Calculated properties

β-Si3N4(0001) surface terminated with 6.0 NH2 and 6.0 NH per nm², band of the umbrella of CH3 bonded to N (mixed with the antisymmetric deformation of CH3 bonded to Si; 2 modes per cell) at the reacting site after the step N-H* + SiMe3(NMe2) → N-SiMe2(NMe2)* + CH4, 1.5 nm² supercell
functional: PBEsol
remark: not checked against measurements; the product may have lower forms
IR intensity per cell from the dynamic dipole normal to the surface: 6.1 km/mol

NH2/H-terminated AlN(10-10) (one NH2 on each surface Al, one H on each surface N), band of the torsion of CH3 bonded to N (mixed with the torsion of CH3 bonded to C; one mode per cell) at the reacting site after the step N-H* + Hf(NEtMe)4 → N-Hf(NEtMe)3* + HNEtMe, 0.9 nm² supercell
functional: rev-vdW-DF2
remark: not checked against measurements; the product may have lower forms; less sure, as it couples to atoms that were held
IR intensity per cell from the dynamic dipole normal to the surface: 0.0 km/mol

Si(110) surface with all other sites capped by H, band of the wag of BH2 bonded to Si (one mode per cell) at the reacting site after the step BH3(g) → BH2* + H* (at two bonded surface atoms (bare Si and bare Si)), 1.3 nm² supercell
functional: r2SCAN+rVV10
remark: not checked against measurements; this method's intensities are noisy on Si and Ge, and weak ones by twofold or more; the product may have lower forms
IR intensity per cell from the dynamic dipole normal to the surface: 1.5 km/mol

amorphous Al2O3 with a surface OH density of 7.2 nm⁻², band of the bend of OH bonded to Al (the lower in wavenumber of 2 such; one mode per cell), 1.1 nm² supercell
functional: rev-vdW-DF2
remark: not checked against measurements; one small patch, and a learned potential made the glass; less sure, as it couples to atoms that were held
IR intensity per cell from the dynamic dipole normal to the surface: 16 km/mol

(101) surface of α-cristobalite SiO2 with 4.9 Q³ silanols/nm², band of the bend of CH bonded to two C and Hf (mixed with the C-C stretch of CH bonded to two C and Hf; the 3rd highest in wavenumber of 5 such; 2 modes per cell) at the reacting site before the step O-Hf(C5H5)(NMe2)2* → O-HfH(C5H5)(NMe2)* + MeN=CH2 (earlier: HfCp(NMe2)3 binds at O-H and loses NMe2 as HNMe2), 1.6 nm² supercell
functional: rev-vdW-DF2
remark: not checked against measurements
IR intensity per cell from the dynamic dipole normal to the surface: 13 km/mol

clean Si0.5Ge0.5(001)-2×1, band of the Si-H stretch of SiH bonded to two Ge and Si (one mode per cell) at the reacting site after the step GeH4(g) → GeH3* + H* (at the two atoms of one dimer (bare Si and bare Si)), 2.5 nm² supercell
functional: rev-vdW-DF2
remark: not checked against measurements; the product may have lower forms
IR intensity per cell from the dynamic dipole normal to the surface: 15 km/mol

amorphous HfO2 with 6.7 × 10¹⁴ F atoms/cm², band of the skeletal bend at Hf bonded to five F and O (mixed with the skeletal bend at Hf bonded to two F and four O; 2 modes per cell), 1.2 nm² supercell
functional: rev-vdW-DF2
remark: not checked against measurements; one small patch, and a learned potential made the glass; less sure, as it couples to atoms that were held
IR intensity per cell from the dynamic dipole normal to the surface: 21 km/mol

(2×1)-reconstructed Ge(100) surface with each dimer capped by one OH and one H and all OH on the same side of the row, band of the O-H stretch of OH bonded to Ge (4 modes per cell) at the reacting site before the step O-H* + HfCl4 → O-HfCl3* + HCl, 1.3 nm² supercell
functional: rev-vdW-DF2
remark: not checked against measurements
IR intensity per cell from the dynamic dipole normal to the surface: 59 km/mol